MEAM (force field) gives Co1 Fe3 Mn1 (Cm) a bulk modulus K of 178 GPa.